Simulation summary

## Al5C3As in P63mc
DFT (PBEsol) results
average volume per atom: 14 Å3/atom